First-principles data

Formula; Symmetry; Case; Theory; Remark; Result
CCHCH2CCCH2CH2CHO* → CCHCH2CCCH2CH2CO* + H* on Ir(211); -; -; harmonic transition-state theory on rev-vdW-DF2; this method missed its lab check on barriers; "log10 kf(200 °C) in s⁻¹ 9.7; log10 kf(300 °C) in s⁻¹ 10.3; log10 kf(400 °C) in s⁻¹ 10.8; log10 of the backward rate constant in site⁻¹ s⁻¹ at 300 °C and unit coverages 4.1"
surface-fluorinated beta-Ga2O3(010) with a rearranged structure and terminal and bridging F, after adsorption of 1.5 × 10¹⁴ HF molecules/cm²; -; removal of one surface atom as GaF3(g), 1.37 nm² slab cell; r2SCAN+rVV10; "not checked against measurements; a rebuilt layer, which a real surface needn't reach; an upper bound"; ΔE_rem (minimum over sites found, any ligands supplied by the surface) 4.31 eV
fcc rhodium; -; molybdenum at a substitutional site (Mo_{Rh}); DFT-PBEsol; this method missed its lab check; one third of the trace of the isotropic elastic dipole tensor, Tr(P)/3 (positive if the defect expands the lattice) 2.8 eV
B- and P-doped silica glass with B:P:Si = 3:2:14 (simulated as Si28B6P4O75); -; one N2 molecule, at the diffusion bottleneck of one model cell, within a ring of 9 silicon, 2 boron and 11 oxygen atoms, centred 1.99 Å from the nearest atom of the undistorted glass, with a closest contact of 2.56 Å between N and B; rev-vdW-DF2 on r2SCAN+rVV10 geometries; "not checked against measurements; the glass is a bond-switching model"; "bottleneck energy of the easiest permeation path through the glass, relative to the permeant in vacuum 1.14 eV; diffusion barrier (highest point on the lowest-barrier path through the glass, relative to the lowest-energy site) 1.32 eV"
gas-phase reaction TiCl3(hfac) → TiCl3 + hfac; -; hfac: hexafluoroacetylacetonato; PBE0-D3(BJ); -; "shortest Ti-O bond to the ligand that leaves, measured in the reactant before dissociation 1.946 angstrom; longest Ti-O bond length to the leaving ligand in the reactant 2.076 angstrom; summed Wiberg-Mayer bond order to the departing ligand 0.95; atoms-in-molecules (AIM) charge on the leaving ligand in the reactant -0.63 e; electronic dissociation energy to frozen fragments 465 kJ/mol"
organosilicate glass (SiCOH) in porous form (methyl:Si = 2:3, cell formula Si27C18O45H54); -; one CO molecule, at the bottleneck of one simulation cell, centered 3.02 Å from the nearest atom of the unperturbed glass, shortest guest–host contact O···H 2.97 Å; r2SCAN+rVV10; "not checked against measurements; the glass is a bond-switching model; a lower path may be missing; the top is approximate, as no saddle converged"; "bottleneck energy of the easiest permeation path through the glass, relative to the permeant in vacuum -0.11 eV; diffusion barrier (highest point on the lowest-barrier path through the glass, relative to the lowest-energy site) 0.12 eV; change in the permeation barrier due to zero-point motion 0.01 eV"
NH2_ad → NH_ad + H_ad on RhSi(011) (MnP-type, Si-terminated, axes b < a < c); -; -; harmonic transition-state theory on r2SCAN+rVV10//rev-vdW-DF2; the same calculation in rev-vdW-DF2 missed its lab check on barriers; "log10 kf(200 °C) in s⁻¹ -6.7; log10 kf(300 °C) in s⁻¹ -3.3; log10 kf(400 °C) in s⁻¹ -1.0; log10 of the backward rate constant in site⁻¹ s⁻¹ at 300 °C and unit coverages 8.2"
SrPtSb; P-6m2, #187; -; r2SCAN + Boltzmann transport with electron-phonon scattering; "this method missed its lab check on Hall coefficients for a constant mean free path; without dispersion, so weakly bound layers or chains may lie too far apart; so anisotropic that a polycrystal's value can lie far from the mean"; "low-field Hall coefficient R0 for H ∥ a at T = 295 K 2.59 ×10⁻¹⁰ m³/C; weak-field ordinary Hall constant at 295 K for a c-axis field (positive if hole-like) 5.70 ×10⁻¹⁰ m³/C; low-field ordinary Hall constant at 295 K, averaged over field directions (positive if hole-like) 3.63 ×10⁻¹⁰ m³/C; phonon-limited Hall mobility at 295 K from direction-averaged transport coefficients 14 cm²/(V s)"
chlorine interstitial defect in amorphous In-Ga-Zn oxide of metal composition In:Ga:Zn = 2:3:1; -; site with chloride when q = -1, Cl–In and Cl–Ga bond lengths 2.54 and 2.56 Å respectively, n-type limit with EF at the CBM, vs. 1/2 Cl2; DFT-HSE06; "a learned potential made the glass; not checked against measurements; one site in one model"; formation energy at charge -1 -0.89 eV
OH-terminated amorphous HfO2 (6.7 OH nm⁻²); -; reaction SnCl4 → SnCl3* + Cl*, at a gas pressure of 10 Pa, in a 1.19 nm² simulation cell; transition-state theory on optB88-vdW//r2SCAN+rVV10; "r2SCAN+rVV10 missed its lab check on sticking probabilities; one patch of a glass that a learned potential made; the product can fall back, so it assumes a further step that takes 1 s"; "log10(r_net / s⁻¹) per site at 150 °C, competing reactions neglected -4.8; log10(r_net / s⁻¹) per site at 250 °C, competing reactions neglected -4.0; log10(r_net / s⁻¹) per site at 350 °C, competing reactions neglected -3.4; log10(r_net / s⁻¹) per site at 450 °C, competing reactions neglected -3.9"
Zn-doped polar orthorhombic ZrO2 (Pca2₁) with Zn on 6.25% of cation sites and charge-compensating vacancies on 3.12% of O sites; -; fully relaxed, one Zr30Zn2O62 SQS, lowest unconstrained polarization switching pathway found for 32 f.u.; DFT (LDA); not checked against measurements; ΔEsw (switching barrier) 4.3 meV per formula unit
the gas-phase reaction Zr(NMe2) → Zr + NMe2; -; -; a collision-limit estimate on PBE0-D3(BJ); "not checked against measurements; a ground state's spin is unsure; spin-orbit coupling is treated only roughly"; "upper bound on log10(k∞/s⁻¹) at 200 °C -20.2; upper bound on log10(k∞/s⁻¹) at 300 °C -13.7; upper bound on log10(k∞/s⁻¹) at 400 °C -9.2"
TiN(111) + 1 ML O (next-layer N sites) + 1/3 ML H (on O); -; reaction O-H* + MoOF4 → O-MoOF3* + HF, at a gas pressure of 10 Pa, in a 0.93 nm² simulation cell; transition-state theory on r2SCAN+rVV10; "not checked against measurements; with estimated vibrations"; "Ea for desorption of the gaseous product (Arrhenius, 250 °C) 0.58 eV; base-10 logarithm of the Arrhenius A factor for release of the gaseous product from the surface, in s⁻¹, at 250 °C 16.2; log10 k_des (k_des in s⁻¹) for the gaseous product at 250 °C 10.6"
a-Si3N4 with 4.3 NH2/nm² and 4.3 NH/nm²; -; "reaction N-H* + MoO2Cl2 → N-MoO2Cl* + HCl at a full inhibitor layer of 1,2-ethanedithiol (bound by ethanedithiol + NH2* → C2H5S2* + NH3; 3.4 per nm²), less one molecule per cell,, in-plane cell area 1.16 nm²"; optB88-vdW//r2SCAN+rVV10; "not checked against measurements; an unconfirmed saddle; its edge-sharing tetrahedra may be unusually reactive; one patch of a glass that a learned potential made; the reference layer relaxed to a lower form; the slab has a lower form"; "energy of the transition state with respect to the separated reactants 0.12 eV; barrier height measured from the adsorbed state 1.01 eV"
amorphous Ga-Zn oxide (Ga:Zn = 5:1); -; O atom (bonded to 3 Ga at 1.86 to 2.07 Å), defect-free, quenched sample 1; r2SCAN with semicore states; "such values missed their lab check; a learned potential made the glass"; ¹⁷O quadrupole coupling constant (C_Q) -4.69 MHz
the gas-phase ion-pair formation e⁻ + B(SiH3) → B⁺ + SiH3⁻ + e⁻; -; -; B2GP-PLYP-D3(BJ)//ωB97X-D3(BJ); "not checked against measurements; a structure keeps a stray imaginary mode"; thermochemical threshold at 0 K 9.64 eV